AgTlO2 (11-20) surface (R-3m, No. 166), 3.4 Å film by r2SCAN meta-GGA -> E_vac − E_VBM 5.7 eV
CuGeO3, point defect Li_{Cu} in a sheet, 1 in 6 by BLYP -> E_vac − E_VBM 6.2 eV
ordered Sb2S0.5Se0.5Te2, neutral point defect V_{Te} (site 1 of 4) in a sheet, 20-atom cell by DFT-LDA (remark: doubtful) -> E_vac − E_VBM 4.7 eV
Ca2PdH4 (100) surface (I4/mmm, No. 139), 3.5 Å film by MGGAC -> E_vac − E_VBM 4.4 eV
Cs2NaTiCl6, (110)-cut slab, about 11 Å thick by r2SCAN meta-GGA -> E_vac − E_VBM 4.6 eV
Bi2S2Te (R-3m, No. 166), 2D form, 2 layers by PBEsol+D3(BJ) -> E_vac − E_VBM 6.2 eV
Zr3S2Se4, neutral point defect S_{Se} (site 2 of 2) in a sheet, 27-atom cell by HISS -> E_vac − E_VBM 6.8 eV
NH4At (110) surface (P-43m, No. 215), 9.2 Å film by DFT (PBEsol) -> E_vac − E_VBM 4.8 eV
BaAgP (11-20) surface (P63/mmc, No. 194), 6.6 Å film by r2SCAN meta-GGA -> E_vac − E_VBM 3.6 eV
Sr2OTe (Cmcm), (110) surface, 12.2 Å film by MS-B86bl -> E_vac − E_VBM 4.3 eV
ordered In0.8Al0.2P0.2Sb0.8 (100) surface (Imm2, No. 44), 8.9 Å film by r2SCAN meta-GGA -> E_vac − E_VBM 5.0 eV
NaTl2AlF6 (110) surface (Fm-3m, No. 225), 8.8 Å film by vdW-DF3-opt2 -> E_vac − E_VBM 7.0 eV
MgGeN2 (I-42d), (110) surface, 10.0 Å film by rev-vdW-DF2 -> E_vac − E_VBM 5.5 eV
SrZn2As2, (100)-cut slab, about 8 Å thick (on the ordered crystal's own axes) by DFT (PBEsol) -> E_vac − E_VBM 3.7 eV
MgSnN2 (Pna21), (100) surface, 8.9 Å film by HSE06 hybrid DFT -> E_vac − E_VBM 5.3 eV
MgGaAs (100) surface (C2, No. 5), 11.1 Å film by r2SCAN meta-GGA -> E_vac − E_VBM 4.4 eV
Hf5S6Se4 (C2/m), sheet, 1 layer by r²SCAN+D3(BJ) -> E_vac − E_VBM 6.2 eV
BaSn2Te3 (010) surface (P-1, No. 2), 14.0 Å film by r2SCAN meta-GGA -> E_vac − E_VBM 5.5 eV
TiAuAl (F-43m), (110) surface, 12.8 Å film by HSE06 hybrid DFT -> E_vac − E_VBM 4.3 eV
Ta2RuNiSn2 (110) surface (I-42d, No. 122), 4.3 Å film by TASK -> E_vac − E_VBM 4.1 eV
BaTa2O6 (11-20) surface (P-31m, No. 162), 10.7 Å film by AM05 -> E_vac − E_VBM 6.8 eV
K5HBr4 (I4/mmm), (110) surface, 13.0 Å film by HSE06 hybrid DFT -> E_vac − E_VBM 5.0 eV
ScTlGeCl6, (11-20) film, about 10 Å thick (on the ordered crystal's own axes), with F for the outermost Cl by r2SCAN meta-GGA -> E_vac − E_VBM 6.8 eV
ordered Rb0.5Li0.5Br (001) surface (Immm, No. 71), 7.7 Å film by HSE06 hybrid DFT -> E_vac − E_VBM 6.9 eV